r2SCAN run on LiLuNiSn (space group F4̄3m, No. 216), neutral interstitial oxygen atom, 32-atom cell finished: largest shift of a host atom = 0.305 Å
mBEEF run on Zr4SnSe10, sheet finished: electron affinity = 5.53 eV
HSE06 run on ScPdSn (space group P6̄2c, No. 190), cadmium-on-palladium substitution (10-fold site), 1 in 12 (remark: doubtful) finished: substitution energy = 1.85 eV
LDA run on Th₂NSbO (space group I4̄m2, No. 119) (remark: doubtful) finished: electron effective mass = 0.38 electron masses
r2SCAN run on MgPbSnSe3 (space group P3m1) finished: theoretical band gap = 0.38 eV
BEEF-vdW run on CrRuIrGa (space group F-43m), (110) surface, 8.4 Å film (remark: not the ground state) finished: density of states within about 0.2 eV of the Fermi level = 0.864 states/eV per atom, spin polarisation near the Fermi level = 45.92 %, largest spin moment on one atom = 2.352 μB
PBEsol run on Mo₂Ga₂C (space group P6₃/mmc, No. 194), oxygen-on-carbon substitution, 25% O (remark: doubtful: the cells may differ in a second way, such as a distortion that only some of them made, so their differences needn't come from the stated change) finished: density of states within about 0.4 eV of the Fermi level = 0.471 states/eV per atom
LDA run on NbRu₂Fe (space group P4/mmm, No. 123) finished: magnetic moment = 0.98 μB per atom
LDA run on 1T-palladium diselenide, platinum-on-palladium substitution, 1 in 9 finished: density of states within about 0.4 eV of the Fermi level = 0.395 states/eV per atom
HSE06 run on Sc₃SnO (space group C2/m, No. 12), titanium-on-tin substitution, 1 in 6 finished: substitution energy = 1.85 eV
r2SCAN+rVV10 run on scandium orthoaluminate perovskite, manganese-on-scandium substitution, 1 in 8 (remark: doubtful: the cell isn't fully relaxed) finished: net spin moment of the cell = 4 μB, largest spin moment on one atom = 3.487 μB
r2SCAN run on Ta₅Co (010) (space group Cmmm, No. 65), 13.3 Å film finished: density of states within about 0.2 eV of the Fermi level = 0.957 states/eV per atom
PBEsol run on PdFeOTe (100) (space group P4/nmm, No. 129), 5.8 Å film finished: surface energy = 0.81 J/m²
PET-OMat-S (machine-learned potential) run on V₈Sn (space group I4/mmm, No. 139) (remark: without LO-TO splitting) finished: highest zone-center phonon = 317 cm⁻¹
PBEsol run on BaAuNiSn₂ (space group P4/nmm, No. 129) (remark: doubtful) finished: density of states within about 0.2 eV of the Fermi level = 0.514 states/eV per atom
PET-OMat-S (machine-learned potential) run on MgAg₂SnTe₄ (space group I4̄, No. 82), copper-on-silver substitution (site 2 of 2), 1 in 8 finished: substitution energy = 0.20 eV
HSE06 run on Zn₃In, (001) surface slab, about 8 Å thick, with Cd for the outermost In finished: theoretical band gap = 0.00 eV
PBEsol run on TaIrSi (space group Pnma, No. 62), antimony-on-silicon substitution, 1 in 8 finished: substitution energy = 2.91 eV
r2SCAN run on GaAl5GeBN8 (space group Fmm2), far pair (remark: doubtful) finished: interaction energy of the pair (negative for attraction) = -0.974 eV
PBEsol run on Sn2Ge9Si (space group P3m1), Sb substituting for Sn (site 1 of 2), 1 in 8 (remark: doubtful) finished: substitution energy = 0.35 eV
BEEF-vdW run on Hf₂Zr₄CoIn₂ (space group Amm2, No. 38) finished: volume = 21.5 Å³ per atom
PBEsol run on Sr4AsPClBr (space group P2/m) (remark: doubtful) finished: hole mass (harmonic mean over directions) = 0.673 m_e
PBEsol run on L12 titanium trialuminide (space group Pm3̄m, No. 221), vanadium-on-titanium substitution, 1 in 8 finished: substitution energy = 1.02 eV
DD-RSH-CAM run on SnPtS₃Se (space group Cm, No. 8) finished: theoretical widest gap near the Fermi level = 1.363 eV, theoretical gap between filled and empty levels = 1.363 eV